compound & space group & system & theory & remark & result \\
\hline
AgIn$_{5}$ & I4/mcm & under an applied pressure of 1 GPa & GGA-PBEsol & doubtful & DOS near E$_{F}$ (about ±0.4 eV) 0.365 states/eV per atom \\
Cd$_{3}$Zn$_{5}$S$_{4}$Se$_{4}$ & P3m1 & - & r²SCAN & - & formation energy per atom -0.8 eV per atom \\
Ga5Al2Sb7 & I-4m2 & +1.2% uniaxial strain along [001] & r²SCAN & - & computed E$_{g}$^dir 0.683 eV \\
Cd$_{2}$ZnS$_{2}$Te & P3m1 & uniaxial strain ∥ [1$\bar{1}$00]: -1.5% & PET-OMat-S (machine-learned potential) & - & strain energy 0.833 meV atom⁻¹; uniaxial normal stress (compression negative) -0.642 GPa \\
C$_{4}$H$_{2}$N$_{2}$Te$_{4}$ & P2$_{1}$/c & under an applied pressure of 4.5 GPa & rVV10 & - & DOS near E$_{F}$ (about ±0.4 eV) 0.274 states/eV per atom \\
TeAsI & P3m1 & - & vdW-DF & - & average electron effective mass 0.34 m_e \\
Ti$_{2}$Ru$_{7}$ & Fmmm & [001] axis strained by +1.5%, remaining dimensions unchanged & GGA-PBEsol & - & DOS near E$_{F}$ (about ±0.2 eV) 1.280 states/eV per atom; strain energy 3.727 meV atom⁻¹; uniaxial normal stress (compression negative) 5.313 GPa \\
GaAl$_{2}$Sb$_{3}$ & P3m1 & - & r²SCAN & - & elastic tensor component C$_{33}$ 111.3 GPa; elastic tensor component C$_{44}$ 29.22 GPa; Poisson's ratio (Voigt–Reuss–Hill average) 0.251; Vickers hardness predicted by an empirical model 4.977 GPa; longitudinal sound velocity v$_{l}$ (polycrystalline) 4.634 km/s; aggregate shear-wave velocity V$_{S}$ 2.672 km/s \\
LaYSn$_{2}$Sb$_{2}$O$_{12}$ & P31m & +1.5% equibiaxial strain in (0001) & r²SCAN0 & - & computed E$_{g}$^dir 4.509 eV \\
In$_{5}$N$_{3}$As$_{2}$ & I4/mmm & - & r²SCAN & - & lattice parameter along the a axis 3.591 angstrom; cell parameter along the c axis 27.37 angstrom; crystallographic density D$_{x}$ 7.207 g/cc; average nearest-neighbor distance ⟨d$_{NN}$⟩ 2.334 angstrom \\
Ba$_{2}$ZnO$_{3}$ & P$\bar{3}$m1 & - & r²SCAN & - & computed E$_{g}$^dir 2.714 eV \\
Bi$_{2}$Ge$_{2}$S$_{7}$ & C2/m & - & r²SCAN & - & E$_{onset}$ (α = 10 μm⁻¹) 1.605 eV; optical reflectance for 589 nm light 34.20 %; refractive index at 589 nm 3.634; optical extinction coefficient at a wavelength of 589 nm 0.786; refractive index at 193 nm 1.663; optical extinction coefficient at a wavelength of 193 nm 1.524 \\